Sr2Ni(SeO3)3 [P-1] by r2SCAN+U => calculated density 4.54 g/cm^3, ΔE vs. competing phases -8 meV per atom
Co6AlB6 [Cmmm] by r²SCAN => calculated density 6.99 g/cm^3, cohesive energy (E_coh) 5.57 eV atom⁻¹, N(EF) 0.333 per eV per atom
Hf2TaPt3Sn3 [I-4m2] by GGA-PBE => calculated density 12.76 g/cm^3, ΔE vs. competing phases 86 meV per atom, cohesive energy (E_coh) 5.94 eV atom⁻¹, N(EF) 0.62 per eV per atom
CsBrCl [I4/mmm] by r²SCAN => calculated density 3.28 g/cm^3, ΔE vs. competing phases 5 meV per atom, cohesive energy (E_coh) 2.65 eV atom⁻¹
Mg(HSO4)F [Cc] by r2SCAN+rVV10 => calculated density 2.71 g/cm^3, ΔE vs. competing phases 13 meV per atom, cohesive energy (E_coh) 4.52 eV atom⁻¹
Tl4GeS4 [Cc] by r2SCAN+rVV10 => calculated density 6.88 g/cm^3, ΔE vs. competing phases -25 meV per atom, cohesive energy (E_coh) 3.36 eV atom⁻¹ [lab value: Tl4GeS4 (monoclinic): density = 6.74 g/cm³ (directly measured density)]
LiBiTe2 [P3m1] by r2SCAN+rVV10 => calculated density 6.11 g/cm^3, ΔE vs. competing phases 25 meV per atom, cohesive energy (E_coh) 2.88 eV atom⁻¹
FeCl3 [R-3] by GGA-PBE => calculated density 2.43 g/cm^3, ΔE vs. competing phases -124 meV per atom, cohesive energy (E_coh) 3.07 eV atom⁻¹ [lab value: density = 2.9 g/cm³ (hexagonal, 298 K), cohesive energy = 277 kcal/mol (298 K)]
ZrTiNi2Si2 [Pmn21] by r²SCAN => calculated density 6.21 g/cm^3, ΔE vs. competing phases 19 meV per atom, cohesive energy (E_coh) 5.72 eV atom⁻¹, N(EF) 0.12 per eV per atom
hexagonal perovskite CsVCl3 by GGA-PBE => calculated density 3.36 g/cm^3, ΔE vs. competing phases -50 meV per atom, cohesive energy (E_coh) 3.70 eV atom⁻¹
B2O3 [R3m] by r²SCAN => calculated density 1.62 g/cm^3, ΔE vs. competing phases 51 meV per atom, cohesive energy (E_coh) 6.67 eV atom⁻¹ [lab value: B2O3 (amorphous): density = 1.8 g/cm³; B2O3 (hexagonal, P3121): cohesive energy = 6.4718 eV per atom (0 K)]
Y2Ir5P2 [R-3m] by r²SCAN => calculated density 13.36 g/cm^3, cohesive energy (E_coh) 6.48 eV atom⁻¹, N(EF) 0.406 per eV per atom
FeSi [F-43m], NM calculation by r²SCAN => calculated density 4.23 g/cm^3, cohesive energy (E_coh) 3.59 eV atom⁻¹ [lab value: FeSi (P213): density = 6.1 g/cm³ (300 K)]
KAlO2 [Pna21] by r²SCAN => calculated density 2.80 g/cm^3, cohesive energy (E_coh) 5.34 eV atom⁻¹
Eu2Ti2O5S2 [I4/mmm] by r²SCAN => calculated density 5.36 g/cm^3, ΔE vs. competing phases 25 meV per atom, cohesive energy (E_coh) 6.00 eV atom⁻¹, N(EF) 0.36 per eV per atom
TlLuF6 [P-6] by r2SCAN+rVV10 => calculated density 8.11 g/cm^3, ΔE vs. competing phases 21 meV per atom, cohesive energy (E_coh) 4.77 eV atom⁻¹